Q: What does PBE give for Zn substituting for Al in AlN [F-43m] (6.25% Zn)?
A: The total magnetic moment per cell is 0.999 μB and the largest atomic spin magnetic moment is 0.109 μB.

Q: What does HSE06 give for a Te-on-As substitution (site 2 of 3) in monoclinic ordered AlP₀.₅As₀.₅ [Pm] (1 in every 6 substituted) (remark: doubtful)?
A: The total magnetic moment per cell is 0.000 μB and the largest atomic spin magnetic moment is 0.000 μB.

Task: estimate the PBEsol result for a Te-on-Cl substitution in a sheet of plumbous chloride (12.5% Te substitution).
Answer: total magnetic moment per cell 1 μB and largest atomic spin magnetic moment 0.266 μB

Task: estimate the PBE result for a P-on-Si substitution in hexagonal chromium disilicide (1 in every 18 substituted).
Answer: total magnetic moment per cell 0.993 μB and largest atomic spin magnetic moment 0.349 μB

Q: What does PW91 give for a neutral Ge vacancy (site 1 of 3) in SiGe3 [P-6m2] (32-atom cell) (remark: doubtful)?
A: The total magnetic moment per cell is 0.333 μB and the largest atomic spin magnetic moment is 0.099 μB.

Q: What does r2SCAN+D3(BJ) give for a Nb-on-Sn substitution in trigonal SnZrS₂Se₂ [P3m1] (1 in every 4 substituted) (remark: doubtful: the moment doesn't fit the electron count, so bands are partly filled on this k-mesh)?
A: The total magnetic moment per cell is 0.556 μB and the largest atomic spin magnetic moment is 0.213 μB.

Q: What does HSE06 give for Al substituting for Cr in rutile CrO2 [P42/mnm] (1 in 8)?
A: The total magnetic moment per cell is 13 μB and the largest atomic spin magnetic moment is 2.328 μB.

Task: estimate the PBEsol+D3 result for Sb substituting for Cd in CdZn2S3 [P3m1] (1 in 4) (remark: doubtful: the moment doesn't fit the electron count, so bands are partly filled on this k-mesh).
Answer: total magnetic moment per cell 0.888 μB and largest atomic spin magnetic moment 0.180 μB

Task: estimate the SCAN result for a neutral B interstitial in rhombohedral chromic sulfide [R3̄] (30-atom simulation cell) (remark: doubtful).
Answer: total magnetic moment per cell 0.999 μB

Q: What does SCAN give for a Cl-on-O substitution (next to 1 Se and 1 V) in monoclinic VSeO₄ [P2₁/c] (6.25% Cl substitution)?
A: The total magnetic moment per cell is 5 μB and the largest atomic spin magnetic moment is 1.403 μB.

Q: What does mBJ give for Bi substituting for Se (site 2 of 3) in Cd4SSe3 [P3m1] (1 in 12) (remark: doubtful: the moment doesn't fit the electron count, so bands are partly filled on this k-mesh)?
A: The total magnetic moment per cell is 0.778 μB and the largest atomic spin magnetic moment is 0.388 μB.

Task: estimate the r2SCAN result for a neutral C vacancy (site 5 of 6) in SnSi5C6 [Cm] (24-atom cell) (remark: doubtful).
Answer: total magnetic moment per cell 0.392 μB and largest atomic spin magnetic moment 0.110 μB

Q: What does PBE give for a neutral Sc vacancy in rhombohedral scandium orthoaluminate [R3c] (40-atom simulation cell)?
A: The total magnetic moment per cell is 3 μB and the largest atomic spin magnetic moment is 0.399 μB.

Q: What does PBEsol give for a Te-on-Cl substitution (site 4 of 4) in triclinic ordered Hf₀.₅Zr₀.₅Cl₄ [P1] (1 in every 24 substituted)?
A: The total magnetic moment per cell is 1 μB and the largest atomic spin magnetic moment is 0.850 μB.

Q: What does LDA give for C substituting for N (next to 1 Nb and 1 Ta) in Ta3NbN4O4 [Cm] (25% C)?
A: The total magnetic moment per cell is 0.913 μB and the largest atomic spin magnetic moment is 0.235 μB.

Task: estimate the PBEsol result for a Ga-on-Si substitution in beta-trisilicon tetranitride (1 in every 12 substituted) (remark: doubtful).
Answer: total magnetic moment per cell 0.331 μB and largest atomic spin magnetic moment 0.117 μB

Q: What does r2SCAN give for a neutral O vacancy (site 1 of 4) in orthorhombic TaVO₅ [Pnma] (28-atom simulation cell)?
A: The total magnetic moment per cell is 2.001 μB and the largest atomic spin magnetic moment is 1.454 μB.

Q: What does PBE give for P substituting for Se in Sn2S3Se [Imm2] (1 in 4) (remark: doubtful)?
A: The total magnetic moment per cell is 0.208 μB and the largest atomic spin magnetic moment is 0.075 μB.

Q: What does PBE+D3 give for a Zn-on-Ga substitution in tetragonal silver gallium disulfide (1 in every 8 substituted) (remark: doubtful: the moment doesn't fit the electron count, so bands are partly filled on this k-mesh)?
A: The total magnetic moment per cell is 0.753 μB and the largest atomic spin magnetic moment is 0.044 μB.

Task: estimate the PBE+D3(BJ) result for a neutral B vacancy in AlBP2 [P-4m2] (32-atom cell) (remark: doubtful: the moment doesn't fit the electron count, so bands are partly filled on this k-mesh).
Answer: total magnetic moment per cell 0.772 μB and largest atomic spin magnetic moment 0.108 μB

Task: estimate the HSE06 result for a neutral Ge vacancy in zinc-blende SiGe [F-43m] (32-atom cell) (remark: doubtful).
Answer: total magnetic moment per cell 0.500 μB and largest atomic spin magnetic moment 0.040 μB

Q: What does HSE06+D3(BJ) give for a Si-on-As substitution in paradamite (HZn₂AsO₅) (1 in every 4 substituted) (remark: doubtful)?
A: The total magnetic moment per cell is 1 μB.

Task: estimate the r2SCAN+rVV10 result for Tl substituting for Hg in cinnabar (HgS) [P3221] (1 in 12) (remark: doubtful).
Answer: total magnetic moment per cell 0.334 μB and largest atomic spin magnetic moment 0.060 μB

Q: What does optB88-vdW give for a neutral In vacancy (site 1 of 2) in rhombohedral ScIn₂AlO₆ [R3] (40-atom simulation cell)?
A: The total magnetic moment per cell is 3 μB and the largest atomic spin magnetic moment is 0.523 μB.

Q: What does PBE give for a vanadium-on-W substitution (site 3 of 3) in tetragonal ordered W₀.₇₅Mo₀.₂₅O₃ [P4mm] (1 in every 6 substituted) (remark: doubtful)?
A: The total magnetic moment per cell is 0.000 μB and the largest atomic spin magnetic moment is 0.000 μB.

Q: What does LAK give for a vanadium-on-Hf substitution in trigonal Hf₂N₂S [P3̄m1] (1 in every 12 substituted)?
A: The total magnetic moment per cell is 1 μB and the largest atomic spin magnetic moment is 1.061 μB.

Q: What does PBE give for a neutral Sc vacancy (site 1 of 3) in monoclinic scandium sesquioxide (30-atom simulation cell) (remark: doubtful)?
A: The total magnetic moment per cell is 3 μB.

Task: estimate the PBEsol result for a neutral Y vacancy (site 1 of 2) in rhombohedral ordered YSc₀.₅In₀.₅N₂ [R3m] (32-atom simulation cell) (remark: doubtful).
Answer: total magnetic moment per cell 0.454 μB and largest atomic spin magnetic moment 0.131 μB

Q: What does r2SCAN+D3(BJ) give for a Cd-on-Al substitution (next to 1 Al and 3 S) in a sheet of ordered AlSe₀.₅S₀.₅ (7.14% Cd substitution)?
A: The total magnetic moment per cell is 1 μB and the largest atomic spin magnetic moment is 0.097 μB.

Q: What does PBEsol+D3(BJ) give for a neutral Si vacancy in 2H-carborundum [P6₃mc] (36-atom simulation cell) (remark: doubtful)?
A: The total magnetic moment per cell is 0.222 μB and the largest atomic spin magnetic moment is 0.401 μB.

Task: estimate the PBEsol result for an Ag-on-Na substitution (site 3 of 3) in monoclinic Na₃BiO₄ [P2/c] (1 in every 12 substituted).
Answer: total magnetic moment per cell 0.048 μB and largest atomic spin magnetic moment 0.027 μB

Q: What does r2SCAN give for As substituting for S (site 4 of 4) in KCrP2S7 [C2] (4.76% As)?
A: The total magnetic moment per cell is 8 μB and the largest atomic spin magnetic moment is 2.723 μB.